| crystal | symmetry | system | functional | remark | result | experiment |
|---|---|---|---|---|---|---|
| ε-iron monosilicide | #198 | (111) facet, no spin | DFT-PBEsol | may be polar | specific surface energy 2.9 J m-2 | - |
| monoclinic Mg3ZnIn8S16 | #10 | - | DD-RSH-CAM with spin-orbit coupling | - | theoretical energy band gap 2.3 eV | - |
| triclinic vanadium monosulfide | #1 | - | DFT-r2SCAN | - | ρ 4.26 g cm⁻³; decomposition energy (negative if stable) 263 meV per atom; cohesive energy 4.87 eV atom⁻¹ | VS (hexagonal, P63/mmc): density 4.89 g/cm³ (theoretical density) |
| Sr4SiP4 | P-43n | - | DFT-HSE06 | - | theoretical minimum direct energy gap 2.00 eV; bandgap calculated with spin–orbit coupling (SOC) 1.98 eV | - |
| tetragonal NbSi | #141 | - | DFT-r2SCAN | - | magnetic moment per atom 0.0 μ_B/atom | - |
| Mg6CoO7 | R-3 | - | DFT-r2SCAN | - | α_V/3 at room temperature (r2SCAN, full QHA) 11.2 10⁻⁶/K; r²SCAN fraction of the positive part of CTE(300 K) compensated by modes with γ_i < 0 0.00 % | - |
| monoclinic Mn2Si(P2O7)2 | #15 | - | r2SCAN+U | - | bulk modulus B_0 60 GPa | - |
| rhombohedral TaSbN2 | #166 | - | r2SCAN+rVV10 | - | magnetic moment per atom 0.0 μ_B/atom | - |
| orthorhombic Sc3TaN4 | #65 | - | DFT-r2SCAN | - | volume per atom 11 Å3/atom | - |
| triclinic AgHgI2 | #2 | (010) facet | r2SCAN+rVV10 | - | specific surface energy 0.1 J m-2 | - |
| triclinic In15B2As15S62F2 | #1 | - | r2SCAN+rVV10 | - | ρ 3.43 g cm⁻³; decomposition energy (negative if stable) 117 meV per atom; cohesive energy 3.38 eV atom⁻¹ | - |
| β-AgI | P63mc | - | DFT-r2SCAN | - | ρ 5.48 g cm⁻³; decomposition energy (negative if stable) -82 meV per atom; cohesive energy 2.37 eV atom⁻¹ | density 5.69 g/cm³ (iodyrite, hexagonal, specific gravity); AgI (phase not stated): cohesive energy 109 kcal/mol |
| hexagonal AcPdTl | #194 | - | DFT-r2SCAN | - | volume per atom 27 Å3/atom | - |
| hexagonal thorium dichloride | #194 | - | HSE06+D3 | - | theoretical energy band gap 0.7 eV | - |
| cubic NaMg3AlTe5 | #198 | - | r2SCAN+rVV10 | - | ρ 3.99 g cm⁻³; decomposition energy (negative if stable) 30 meV per atom; cohesive energy 3.20 eV atom⁻¹ | - |
| rhombohedral PbIn15O24 | #148 | - | DFT-HSE06 | - | magnetic moment per atom 0.0 μ_B/atom | - |
| rhombohedral Sr3P2H4 | #166 | - | r2SCAN+rVV10 | - | theoretical energy band gap 1.3 eV | - |
| orthorhombic Hf6Ge7Se7 | #36 | - | r2SCAN+rVV10 | - | magnetic moment per atom 0.0 μ_B/atom | - |
| tetragonal copper iron sulfide | #115 | (001) facet, slab: large | the study of adsorption in HSE06+D4 (starting from r2SCAN's structures) | - | CO adsorption energy (HSE06+D4) -0.04 eV | - |
| hexagonal TmAl2Ge2 | #194 | (0001) facet | DFT-r2SCAN | - | H adsorption energy (r2SCAN) -0.12 eV; N adsorption energy (r2SCAN) 0.44 eV; r2SCAN adsorption energy of H relative to that of N -0.55 eV | - |
| rhombohedral GdCu5In | #166 | (01-15) facet | DFT-r2SCAN | - | WF 3.9 eV | - |
| orthorhombic PdS2 | Pbca | - | rev-vdW-DF2 | - | enthalpy of formation -0.3 eV atom⁻¹ | formation enthalpy -19.4 kcal/mol (298 K) |
| orthorhombic PbIn2S4 | #62 | (100) facet | r2SCAN+rVV10 | - | specific surface energy 0.6 J m-2 | - |
| monoclinic Y2I2Cl | #12 | (10-1) facet | r2SCAN+rVV10 | - | specific surface energy 0.2 J m-2 | - |